First-principles data

AsCuK₂ in Cmcm (-1.5% biaxial strain parallel to (001)) was studied in GGA-PBE, where its lattice parameter a equals 9.999 Å, its cell length b equals 7.508 Å, its lattice parameter c equals 6.042 Å, its density equals 3.172 g/cm3, its average nearest-neighbor distance equals 2.863 Å and its distance from copper to the closest atom in its first coordination shell equals 2.352 Å. In2AlSb3 in Imm2 was studied in MACE-MPA-0 (machine-learned potential), where its lowest zone-center optical phonon frequency (negative if imaginary) equals 46.87 cm^-1. CdMg₂S₄Zn in P4mm was studied in PBE+D2, where its mean atomic volume equals 17.8 Å³/atom. Within EAM (force field), TaCo in P-6m2 is found to have a mean atomic volume of 13.9 Å³/atom. CdF₆Pb₂ in I4/mmm was studied in r2SCAN+rVV10, where its ΔHf equals -2.49 eV per atom. cubic perovskite YAlO3 in Pm-3m (at 2.5 GPa) was studied in GGA-PBEsol, where its CBM effective mass equals 0.45 m0. Cd₂Pb₂SnTe₅ in R3m (-1.5% biaxial strain parallel to (0001)) was studied in r²SCAN, where its strain perpendicular to the (0001) plane equals 1.464 %. Within r²SCAN, ordered Ge₀.₇₅Sn₀.₂₅ in C2/m (remark: doubtful: it includes the strain energy of another functional's geometry) is found to have a ΔHf of 0.08 eV per atom.